{"compound": "AlN (aluminum nitride)", "system": "Sr incorporated on the Al sublattice (Sr_{Al}), charge +1, spin 1, about Cs symmetry, nucleus: N with 4 Al at 1.85 to 1.90 Å, 2.78 Å from the atom with the most spin, mean of 2 alike", "method": "DFT-HSE06", "remark": "the sign means little, as η is near 1", "C_Q(¹⁴N) [MHz]": 0.11, "asymmetry parameter of the electric-field-gradient (EFG) tensor": 0.99}